Simulation summary

Crystal	Space group	Functional	ΔE$_{f}$ [eV/atom]
Mn2Al3Si3O11(OH)3	P21/m	r2SCANh	-2.65